DFT (r2SCAN) run on Hf4CN3 (Pm-3m), +1% biaxial strain in the (001) plane, other dimensions held finished: mean distance to the nearest neighbour = 2.271 Å, shortest distance from N to its first shell of neighbours = 2.271 Å, longest distance from N to its first shell of neighbours = 2.294 Å
DFT (PBEsol) run on CoPt2Cu2 (R3m), -1.5% strain applied along the [11-20] axis finished: density of states within about 0.2 eV of the Fermi level = 0.764 states/eV per atom, spin polarisation near the Fermi level = -53.31 %, largest spin moment on one atom = 1.780 μB, energy relative to the unstrained cell = 2.725 meV/atom, uniaxial stress, positive in tension = -4.705 GPa
DFT (PBE) run on W2ReO9 (Cmmm), -0.75% strain applied along the [100] axis finished: longest distance from Re to its first shell of neighbours = 1.910 Å, mean transverse strain = 0.258 %
DFT (PBE) run on Pr4MnOs (I-4m2) finished: formation energy = 0.07 eV per atom
DFT (PBE) run on Cu2InGaO4 (P-3m1), -1% biaxial strain in the (10-10) plane finished: energy relative to the unstrained cell = 2.393 meV/atom, mean in-plane stress, positive in tension = -2.841 GPa
MEAM (force field) run on MgAl3 (Cmmm), (001) in-plane biaxial strain of -1.5% finished: energy relative to the unstrained cell = 2.516 meV/atom, mean in-plane stress, positive in tension = -1.482 GPa
DFT (LDA) run on LuSiGeNbO8 (I-4m2), in the LaSiGeNbO8 lattice finished: calculated band gap = 2.72 eV
DFT (PBE) run on TaWS4, 2D sheet finished: work function = 5.83 eV
PET-MAD-S 1.6+D3(BJ) (machine-learned potential) run on CuAu-ordered AlGaN2 (P-4m2), +1% biaxial strain in the (001) plane finished: volume = 10.9 Å³ per atom
HSEsol run on GeSc2Te4, 2D sheet finished: ionization energy = 5.78 eV
DFT (PBEsol) run on ordered SrHf0.5Ti0.5O3 (Amm2), (001) plane strained biaxially by -2.4%, remaining dimensions unchanged (remark: doubtful) finished: hole mass (harmonic mean over directions) = 1.305 m_e
TPSS run on Sr2TiCrO6 (P4/mmm), -2.25% biaxial strain in the (001) plane finished: density of states within about 0.2 eV of the Fermi level = 0.274 states/eV per atom, spin polarisation near the Fermi level = 99.84 %, largest spin moment on one atom = 1.830 μB
PET-OMAD-S (machine-learned potential) run on Zr3SSe4Te (P3m1) (remark: doubtful: it includes the strain energy of another functional's geometry) finished: formation energy = -1.31 eV per atom
DFT (r2SCAN) run on Si3C2Ge (P3m1) (remark: doubtful: it includes the strain energy of another functional's geometry) finished: formation energy = 0.08 eV per atom
DFT (PBEsol) run on Sr2TiSnO6 (P4/mmm), +1% strain applied along the [100] axis finished: energy relative to the unstrained cell = 0.900 meV/atom, uniaxial stress, positive in tension = 2.484 GPa
PET-OMAD-S+D3(BJ) (machine-learned potential) run on ordered GaSb0.25As0.5P0.25 (P-42m) finished: volume = 22.6 Å³ per atom